| formula | symmetry | functional | formation enthalpy [eV atom⁻¹] |
|---|---|---|---|
| Sc4PtGa3 | I4/mmm | r2SCAN | -0.8 |